PBE gives a neutral Si-on-Co antisite defect (SiCo) in Co2NiSi6 (#71) (simulation box of 36 atoms) a DOS near E_F (about ±0.4 eV) of 0.256 states/eV per atom. PBEsol gives W2TaMo (#40) a DOS near E_F (about ±0.4 eV) of 0.691 states/eV per atom and a formation energy referenced to the Ama2 phases of WMo and WTa of 12.06 meV per atom. optB88-vdW gives a Sn atom occupying an As lattice site (SnAs) in BaCu2PAs (#107) (1 in every 5 substituted) a DOS near E_F (about ±0.4 eV) of 0.415 states/eV per atom. optB88-vdW predicts that a F atom occupying an O lattice site (FO) (site 3 of 5) in Nb3HfO8 (#71) (1 in every 16 substituted) has a DOS near E_F (about ±0.4 eV) of 0.311 states/eV per atom. r2SCAN gives Ge substituting for As in TlBPAs (R3m) (7.69% Ge) a DOS near E_F (about ±0.4 eV) of 0.123 states/eV per atom. SCAN predicts that Sb substituting for Si in LaRu3Si2 (P6/mmm) (25% Sb) (remark: doubtful: the average over energy may be far from the value at the Fermi level itself, and can even change the other way) has a DOS near E_F (about ±0.4 eV) of 0.763 states/eV per atom. rev-vdW-DF2 predicts that a Cl atom occupying a Se lattice site (ClSe) (site 2 of 4) in Pt5S2Se8 (#164) (1 in every 32 substituted) has a DOS near E_F (about ±0.4 eV) of 0.254 states/eV per atom. PBE gives Co substituting for Ru in LaRu2P2 (I4/mmm) (1 in 10) a DOS near E_F (about ±0.4 eV) of 0.525 states/eV per atom. PBEsol predicts that CdGa2 (#164) (remark: doubtful) has a DOS near E_F (about ±0.4 eV) of 0.346 states/eV per atom. PBE gives a Sn atom occupying an In lattice site (SnIn) in In2Ga4P3Sb3 (#25) (1 in every 4 substituted) (remark: doubtful) a DOS near E_F (about ±0.4 eV) of 0.163 states/eV per atom. LDA (VWN) predicts that MoHfS4 (#187) has a DOS near E_F (about ±0.4 eV) of 0.169 states/eV per atom. PBE gives W3MoSi8 (P2/m) a DOS near E_F (about ±0.4 eV) of 0.127 states/eV per atom. r²SCAN+rVV10 predicts that a N atom occupying a S lattice site (NS) (site 4 of 4) in MoReS2Se2 (#1) (1 in every 8 substituted) has a DOS near E_F (about ±0.4 eV) of 0.333 states/eV per atom. LDA predicts that a neutral Nb vacancy defect (VNb) (next to 6 Se) in Nb2W2Se5Te3 (#156) (simulation box of 36 atoms) has a DOS near E_F (about ±0.4 eV) of 0.446 states/eV per atom. LDA gives A15 Nb3Al (#223) a DOS near E_F (about ±0.4 eV) of 1.271 states/eV per atom. WC gives Ag substituting for Pd in PdPb2 (I4/mcm) (1 in 8) a DOS near E_F (about ±0.4 eV) of 0.460 states/eV per atom. LDA gives a neutral Hf vacancy defect (VHf) in HfZrN2 (#187) (simulation box of 36 atoms) a DOS near E_F (about ±0.4 eV) of 0.269 states/eV per atom. PBEsol predicts that a Pb atom occupying a Zr lattice site (PbZr) (next to 2 C and 4 N) in Zr4CN3 (#221) (25% Pb substitution) has a DOS near E_F (about ±0.4 eV) of 0.318 states/eV per atom. PBEsol gives P substituting for Si (site 4 of 5) in Sn3Si5 (R3m) (under +1.6% of biaxial strain in the (0001) plane, 1 in 20) a DOS near E_F (about ±0.4 eV) of 0.111 states/eV per atom. PBE predicts that LiSr4Mg (#97) has a DOS near E_F (about ±0.4 eV) of 1.005 states/eV per atom. LDA predicts that a neutral Sn vacancy (12-fold site) in La3Co4Sn13 (Pm-3n) (40-atom cell) has a DOS near E_F (about ±0.4 eV) of 0.402 states/eV per atom. LDA gives a neutral Nb-on-Ta antisite in TaNbN2 (P-6m2) (36-atom cell) a DOS near E_F (about ±0.4 eV) of 0.099 states/eV per atom. optB88-vdW gives Pb substituting for Tl in Li3TlTe3 (Pm-3m) (1 in 8) (remark: doubtful) a DOS near E_F (about ±0.4 eV) of 0.394 states/eV per atom. optB88-vdW predicts that Ga substituting for In (7-fold site) in Pt3In7 (Im-3m) (3.57% Ga) has a DOS near E_F (about ±0.4 eV) of 0.276 states/eV per atom.